Simulation summary

Formula, System, Method, Remark, Result
SiO2 on 4H-SiC(1-100), O atom (bonded to 1 C at 1.45 Å and 1 Si at 1.64 Å with an angle of 124°; 3.1 Å from the defect's centre; 1.1 Å into the amorphous SiO2 from the interface) at interstitial H (charge 0; spin moment 1 μB; 0.1 Å into the 4H-SiC from the interface) in a stack, PBEsol ΔSCF on HSE06 geometries, atoms' shifts narrowly missed their lab check; one small model of the interface; the mean of any spin-split line, O 1s core-level shift relative to the same atom in the defect-free structure 0.10 eV
amorphous phase of In-Ga-Zn-O with 5:1:6 cation stoichiometry, "O atom (of a hydroxyl; neighbours In at 2.14 Å (which has 5 O), In at 2.18 Å (6 O), In at 2.59 Å (6 O); H at 1.003 Å; 1.0 Å from the defect) at interstitial H (charge -1; as a hydroxyl; nearest metals In at 2.6 Å, In at 2.6 Å, In at 2.6 Å, Ga at 2.7 Å and Zn at 2.9 Å)", r²SCAN ΔSCF, "a learned potential made the glass; it may ionize in a larger cell; metals trap two of the electrons, and in HSE06 such forms are almost never as stable as charge +1; includes a lasting rearrangement of the glass; without the cell's charged background, about 0.2 eV higher per unit of positive charge", XPS chemical shift ΔE_b of the O 1s level relative to its mean in the defect-free film 1.18 eV
uncovered (0001) face of cobalt, "O atom (in C11H10Co2O5; bonded to C; O-C 1.18 Å) of the adsorbed product of the step CCTBA → CO* + C11H10Co2O5* (CCTBA dissociates at its Co-C bond), areal coverage of 1.19 per square nanometer", RPBE ΔSCF on r²SCAN+rVV10 geometries, not checked against measurements; the product may have lower forms, "ΔE_B(O 1s) + Φ(adsorbate-free surface), relative to gaseous Co2(CO)6(HC≡CtBu), O bonded to C -3.36 eV"
clean hexagonal La2O3(0001), "O atom (bonded to C, and to 2 La of the surface) of intact adsorbed HCOOH, areal coverage of 0.83 per square nanometer", HSE06 ΔSCF on r²SCAN+rVV10 geometries, "not checked against measurements; at best metastable, as a reacted form is lower; a bond of the surface opens; a little less sure, as it converged slowly", O 1s BE shift (reference: O attached to C in HCOOH vapor) -3.73 eV
TiN(001)–amorphous HfO2–TiN(001) junction, O atom (bonded to 2 Hf at 1.92 to 2.01 Å with an angle of 130°; 2.6 Å from the defect's centre; 4.2 Å into the amorphous HfO2 from the electrode's outer plane) at F on O's site (2.0 Å into the amorphous HfO2 from the electrode's outer plane) in a stack, PBEsol ΔSCF on r²SCAN geometries, "atoms' shifts narrowly missed their lab check; one small model of the interface; the stack has a lower, rebuilt form; the shift's zero is unsure by a few tenths of an eV", "E_B(O 1s) − ⟨E_B⟩(O 1s in defect-free amorphous HfO2, 3–5.5 Å from the metal) -0.46 eV; O 1s core-level shift in the initial-state approximation, referenced to the average over sites 3–5.5 Å from the metal in defect-free a-HfO2 -0.58 eV; O 1s ΔBE, final-state part (ref. mean line 3–5.5 Å from the metal in defect-free a-HfO2) 0.12 eV"
HfO2 on (001) silicon, O atom (bonded to 3 Hf at 2.03 to 2.27 Å; 4.6 Å from the defect's centre; 3.3 Å into the amorphous HfO2 from the interface) at an O vacancy with added H (charge +1; 1.7 Å into the amorphous HfO2 from the interface) in a stack, HSE06 ΔSCF, atoms' shifts narrowly missed their lab check; one small model of the interface; atoms move off their sites; the passivant doesn't stay bonded at the defect, O 1s binding energy shift relative to the average inside the defect-free amorphous HfO2 -0.37 eV
Hf0.5Zr0.5O2 on Si(001) with an interfacial SiO2 layer, "O atom (bonded to 1 Si at 1.63 Å, 1 Hf at 2.07 Å and 1 Zr at 2.29 Å; 2.3 Å from the defect's centre; 0.3 Å into the amorphous SiO2 from the SiO2/Hf0.5Zr0.5O2 interface nearest the channel's lower face) at an O vacancy (charge 0; 0.1 Å into the amorphous SiO2 from the SiO2/Hf0.5Zr0.5O2 interface nearest the channel's lower face) in a stack", r²SCAN ΔSCF on HSE06 geometries, atoms' shifts narrowly missed their lab check; one small model of the interface, O 1s core-level shift relative to the same atom in the defect-free structure 0.10 eV
uncovered (0001) face of titanium, "O atom (in C5H7O; bonded to C, and to 3 Ti of the surface) of reacted acetylacetone (enol) (split into C5H7O (on Ti), O (on Ti) and H (on Ti)), areal coverage of 0.84 per square nanometer", RPBE ΔSCF on r²SCAN+rVV10 geometries, not checked against measurements; other products may be lower, "core-level O 1s binding-energy shift (relative to O bonded to C in gaseous Hacac, after adding the adsorbate-free surface's work function) -1.21 eV"
uncovered (111) face of nickel, "O atom (in ClMoO2; bonded to Mo, and to Ni of the surface; one of 2 alike) of the adsorbed product of the step MoO2Cl2 → MoO2Cl* + Cl*, areal coverage of 1.20 per square nanometer", RPBE ΔSCF on r²SCAN+rVV10 geometries, not checked against measurements; the product may have lower forms, "O 1s BE shift (after adding the work function of the surface without adsorbates, reference: O attached to Mo in MoO2Cl2 vapor) -3.29 eV"
amorphous HfO2 on single-layer MoS2, O atom (bonded to 3 Hf at 2.02 to 2.25 Å; 1.9 Å from the defect's centre; 4.9 Å into the amorphous HfO2 from the interface) at an O vacancy (charge +2; 5.1 Å into the amorphous HfO2 from the interface) in a stack, r²SCAN ΔSCF on HSE06+D3(BJ) geometries, atoms' shifts narrowly missed their lab check; one small model of the interface; includes a wider rearrangement of the stack, O 1s core-level shift relative to the same atom in the defect-free structure 0.63 eV
monoclinic HfO2(001) on amorphous SiO2, O atom (bonded to 4 Hf at 2.08 to 2.20 Å; 2.7 Å from the defect's centre; 5.2 Å into the monoclinic HfO2 from the interface) at an O vacancy (charge -2; 5.9 Å into the monoclinic HfO2 from the interface) in a stack, r²SCAN ΔSCF on HSE06 geometries, atoms' shifts narrowly missed their lab check; one small model of the interface, "O 1s XPS peak shift on the binding-energy scale, measured from the mean position inside the defect-free monoclinic-phase HfO2 -0.27 eV"
HfO2 on Si(001) with an interfacial SiO2 layer, O atom (bonded to 2 Si at 1.65 to 1.66 Å with an angle of 145°; 1.7 Å from the defect's centre; 0.1 Å into the Si from the Si/SiO2 interface at the channel's upper face) at a Si dangling bond (backed by two Si and one O) (charge 0; spin moment 1 μB; 0.6 Å into the Si from the Si/SiO2 interface at the channel's upper face) in a stack, HSE06 ΔSCF, atoms' shifts narrowly missed their lab check; one small model of the interface; the mean of any spin-split line; includes this model's interface dipole, ΔE_B(O 1s) relative to the average inside the defect-free amorphous SiO2 on the upper channel surface -1.14 eV
Al2O3 film on the As-terminated In0.5Ga0.5As(001) substrate, O atom (bonded to 3 Al at 1.84 to 1.89 Å; 2.5 Å from the defect's centre; 3.4 Å into the amorphous Al2O3 from the interface) at an O vacancy (charge 0; 1.0 Å into the amorphous Al2O3 from the interface) in a stack, PBEsol ΔSCF on HSE06 geometries, atoms' shifts narrowly missed their lab check; one small model of the interface; the alloy is an ordered stand-in; includes a wider rearrangement of the stack, O 1s binding energy shift relative to the average inside the defect-free amorphous Al2O3 0.26 eV; initial-state O 1s CLS vs. the mean line of the defect-free a-Al2O3 interior 0.61 eV; screening contribution to the O 1s binding-energy shift with respect to the average inside the a-Al2O3 without the defect -0.35 eV
amorphous Al2O3 on amorphous SiO2, O atom (bonded to 3 Al at 1.81 to 1.95 Å; 2.0 Å from the defect's centre; 3.0 Å into the amorphous Al2O3 from the interface) at an O vacancy (charge +2; 3.7 Å into the amorphous Al2O3 from the interface) in a stack, HSE06 ΔSCF, atoms' shifts narrowly missed their lab check; one small model of the interface; includes a wider rearrangement of the stack, O 1s binding energy shift relative to the average inside the defect-free amorphous Al2O3 0.98 eV
amorphous In-Ga-Zn oxide (In:Ga:Zn = 2:1:3), "O atom (of a hydroxyl; neighbours Zn at 2.00 Å (which has 4 O), In at 2.14 Å (5 O), In at 2.15 Å (5 O); H at 0.980 Å; 0.98 Å from the defect) at an O vacancy with two H 3.6 and 3.9 Å away (charge +2; as one H on metal and a hydroxyl; the missing O was bonded to 1 In and 3 Zn; the metals nearest to the vacant site are Zn at 1.7 Å, Zn at 2.2 Å, Zn at 2.2 Å, In at 2.5 Å and Zn at 3.0 Å)", r²SCAN ΔSCF, "a learned potential made the glass; without the cell's charged background, about 0.2 eV higher per unit of positive charge", XPS chemical shift ΔE_b of the O 1s level relative to its mean in the defect-free film 1.99 eV
amorphous SiO2 between Mo(110) electrodes with 1.8 more O per nm², O atom (bonded to 2 Si at 1.65 Å with an angle of 123°; 2.9 Å from the defect's centre; 3.3 Å into the amorphous SiO2 from the electrode's outer plane) at C on O's site (1.4 Å outside the electrode's outer plane) in a stack, r²SCAN ΔSCF, "atoms' shifts narrowly missed their lab check; one small model of the interface; the stack has a lower, rebuilt form; the shift's zero is unsure by a few tenths of an eV", "E_B(O 1s) − ⟨E_B⟩(O 1s in defect-free amorphous SiO2, 3–5.5 Å from the metal) -0.77 eV"
amorphous Ga2O3, "O atom (neighbours Ga at 1.79 Å (which has 4 O), Ga at 1.87 Å (5 O), Ga at 1.99 Å (6 O)), defect-free, quenched sample 6", HSE06 ΔSCF on r²SCAN geometries, not checked against measurements; a learned potential made the glass, XPS chemical shift ΔE_b of the O 1s level relative to its mean in the defect-free film -0.08 eV
HfO2/SiO2/strained-Si0.75Ge0.25(001) stack (Si in-plane lattice parameter), O atom (bonded to 2 Si at 1.65 to 1.66 Å with an angle of 144°; 5.8 Å from the defect's centre; 0.1 Å into the Si0.75Ge0.25 from the Si0.75Ge0.25/SiO2 interface at the channel's upper face) at interstitial H (charge 0; spin moment 1 μB; 1.4 Å into the amorphous SiO2 from the Si0.75Ge0.25/SiO2 interface at the channel's upper face) in a stack, HSE06 ΔSCF, atoms' shifts narrowly missed their lab check; one small model of the interface; the alloy is an ordered stand-in; the mean of any spin-split line, O 1s core-level shift relative to the same atom in the defect-free structure -0.01 eV
amorphous In-Zn oxide (In:Zn = 1:1), "O atom (neighbours Zn at 1.94 Å (which has 3 O), Zn at 2.00 Å (4 O), In at 2.21 Å (6 O), In at 2.25 Å (6 O); 2.89 Å from the defect) at an O vacancy holding two H (charge 0; as two H on metals; the missing O was bonded to 3 In; nearest metals In at 1.9 Å, In at 2.3 Å, In at 2.4 Å, Zn at 3.2 Å and Zn at 3.3 Å)", r²SCAN ΔSCF, not checked against measurements; a learned potential made the glass; includes a lasting rearrangement of the glass, XPS chemical shift ΔE_b of the O 1s level relative to its mean in the defect-free film -0.10 eV
amorphous phase of In-Ga-Zn-O with 3:1:1 cation stoichiometry, "O atom (neighbours Ga at 1.93 Å (which has 5 O), Zn at 2.08 Å (5 O), In at 2.18 Å (6 O), In at 2.34 Å (6 O)), non-defective cell, melt-quench realization 7", r²SCAN ΔSCF, not checked against measurements; a learned potential made the glass, XPS chemical shift ΔE_b of the O 1s level relative to its mean in the defect-free film -0.61 eV
amorphous SiO2 on an amorphous InGaZnO4 substrate, "O atom (bonded to 1 H at 1.02 Å, 1 Si at 1.67 Å and 1 In at 2.20 Å; bonded to the added H; 1.7 Å into the amorphous SiO2 from the interface) at an O vacancy with added H (charge +1; 1.3 Å into the amorphous SiO2 from the interface) in a stack", r²SCAN ΔSCF on HSE06 geometries, atoms' shifts narrowly missed their lab check; one small model of the interface; includes a wider rearrangement of the stack; atoms move off their sites; the passivant doesn't stay bonded at the defect; a lower structure may be missing; includes this model's interface dipole, O 1s binding energy shift relative to the average inside the defect-free amorphous InGaZnO4 2.48 eV
"aminated monoclinic HfO2(001), with 3.8 bridging NH2 and 3.8 bridging OH per nm²", "O atom (bonded to H and O, and to Hf of the surface) of intact adsorbed H2O2, coverage 0.95 per nm²", PBEsol ΔSCF on r²SCAN+rVV10 geometries, "not checked against measurements; the surface is metastable, as it has a lower form; less sure, as electrons probably drifted into a level that the hole pulls down", O 1s core-level shift (CLS) referenced to the O with H and O as bonded neighbors in isolated gas-phase H2O2 -2.28 eV
non-crystalline InGaZnO4 formed by cooling at 270 kelvin per picosecond, O atom (of those within 4 Å) whose 1s level changes most at an O vacancy holding one H (charge -1; with two electrons trapped on metals), HSE06 ΔSCF on r²SCAN geometries, "not checked against measurements; a learned potential made the glass; without the cell's charged background, about 0.2 eV higher per unit of positive charge; most sites may ionize in a larger cell; some sites aren't minima in HSE06; some sites include a lasting rearrangement of the glass; most sites are probably less stable than at charge +1", "O 1s XPS binding-energy shift from the element's mean in the defect-free film (26-site average) -0.31 eV; lowest of 26 site-resolved oxygen 1s binding-energy shifts, with the oxygen mean in the defect-free film taken as zero -1.59 eV; O 1s core-level binding energy shift relative to the O average in the defect-free film (maximum over 26 sites) 0.81 eV; O 1s core-level shift (CLS) from the mean O 1s binding energy of the defect-free film, averaged over the 3 sites with 1 Ga and 2 Zn nearest neighbours -0.03 eV; O 1s core-level shift (CLS) from the mean O 1s binding energy of the defect-free film, averaged over the 4 sites with 1 In and 2 Ga nearest neighbours -0.03 eV"
Ga-Zn-O in the amorphous phase (Ga:Zn at. ratio 1:2), "O atom (neighbours Ga at 1.84 Å (which has 4 O), Zn at 1.92 Å (4 O), Zn at 1.92 Å (4 O)), non-defective cell, melt-quench realization 6", LAK ΔSCF on r²SCAN geometries, not checked against measurements; a learned potential made the glass, XPS chemical shift ΔE_b of the O 1s level relative to its mean in the defect-free film -0.37 eV